Computed values

- Tl<sub>2</sub>NiInF<sub>6</sub> (No. 225): r2SCAN+U energy of formation -2.2 eV per atom
- BaLaNiS3 (Cmcm, No. 63): r2SCAN+rVV10 energy of formation -1.9 eV per atom
- Cr<sub>2</sub>TiO<sub>4</sub> (No. 141): r2SCAN+U energy of formation -2.4 eV per atom
- Ca2Ni5Ga4 (Fmmm): r²SCAN energy of formation -0.4 eV per atom
- Ca<sub>2</sub>MgPt<sub>2</sub>Sn<sub>3</sub> (No. 8): r²SCAN energy of formation -0.8 eV per atom
- Cu<sub>2</sub>O(SeO<sub>4</sub>) (No. 15): r2SCAN+U energy of formation -0.7 eV per atom
- HfNb<sub>2</sub>Pd<sub>9</sub> (No. 139): r²SCAN energy of formation -0.6 eV per atom
- BaRhIrGa<sub>2</sub> (No. 119): r²SCAN energy of formation -0.7 eV per atom
- Ca<sub>4</sub>Sb<sub>2</sub>Te (No. 122): r2SCAN+rVV10 energy of formation -1.4 eV per atom
- Ti<sub>10</sub>Ni<sub>9</sub>Sb<sub>10</sub> (No. 1): r²SCAN energy of formation -0.6 eV per atom
- CsRbAgP (No. 11): r2SCAN+rVV10 energy of formation -0.4 eV per atom
- NaI3O8 (P-4): r²SCAN energy of formation -0.5 eV per atom
- LaYTe<sub>2</sub> (No. 166): r2SCAN+rVV10 energy of formation -1.7 eV per atom
- zeta-MnZn<sub>13</sub>: r²SCAN energy of formation 0.0 eV per atom
- Sr5Ge2Te2 (Cmce): r2SCAN+rVV10 energy of formation -1.3 eV per atom
- Sr<sub>2</sub>Pt<sub>3</sub>GaSn<sub>4</sub> (No. 115): r²SCAN energy of formation -0.8 eV per atom
- RhPd<sub>3</sub>Pt<sub>4</sub> (No. 139): r²SCAN energy of formation 0.0 eV per atom
- C<sub>12</sub>H<sub>34</sub>Gd<sub>2</sub>N<sub>2</sub>O<sub>26</sub>P<sub>4</sub> (No. 2): r2SCAN+rVV10 energy of formation -1.2 eV per atom
- PrAuIn (P-62m): r²SCAN energy of formation -0.8 eV per atom
- Ba<sub>2</sub>PuZrO<sub>6</sub> (No. 225): r²SCAN energy of formation -3.4 eV per atom
- Ca3Np2PuN6 (C2/m, No. 12): r²SCAN energy of formation -1.5 eV per atom
- Y6Sn2BiSe3 (C2/m): r2SCAN+rVV10 energy of formation -1.5 eV per atom
- Ca<sub>2</sub>CuZn<sub>3</sub> (No. 69): r²SCAN energy of formation -0.2 eV per atom
- Ti2NbAu (P4/mmm): r²SCAN energy of formation -0.3 eV per atom